Computed values

BaIrPdIn2 (P4/nmm), (100) surface, 7.0 Å film by HSE06 -> DOS near E_F (about ±0.2 eV) 0.543 states/eV per atom